Formula  Symmetry  Case  Method  Remark  Formation energy per atom [eV/atom]
NbSiC₂  R3m  -  vdW-DF  doubtful: it includes the strain energy of another functional's geometry  0.1
LiAuCl₂  Amm2  -  SevenNet-l3i5 (machine-learned potential)  doubtful: it relaxed to a cell whose proportions differ from the given one's by over 8%  -0.8
Ba2PbZrO6  P4/mmm  -  DFT (PBEsol)  -  -2.7
GaBNP  P3m1  -  SCAN  -  -0.5
AgCu3Ni2Sn2  R3m  -  DFT (PBE)  -  0.0
NaBaCeAsO6  F-43m  -  DFT (PBEsol)  -  -2.4
AgScO₂  P3m1  -  DFT (PBE)  -  -1.9
MnFeCo₆  P4/mmm  -  r2SCAN meta-GGA  doubtful: it includes the strain energy of another functional's geometry  0.1
ThAsTe  P4/nmm  -  PET-OMat-S (machine-learned potential)  -  -1.2
ZrGe₂O₆  C222  -  DFT (PBE)  -  -2.1
SbNbO₄  Cmmm  -  r2SCAN meta-GGA  -  -2.1
GaBAsSb  Pmm2  -  PBEsol+D3(BJ)  doubtful: it includes the strain energy of another functional's geometry  0.2
As₂Pb₂O₇  Fd3̄m  -  r²SCAN+rVV10  doubtful: it includes the strain energy of another functional's geometry  -1.2
MgSc2S4  Fd-3m  started as I-42d  PET-OMat-S (machine-learned potential)  -  -1.8
MgZnO₂  P3m1  -  DFT (PBEsol)  -  -2.1
TaVO₅  Pm  -  revPBE  doubtful: it includes the strain energy of another functional's geometry  -2.3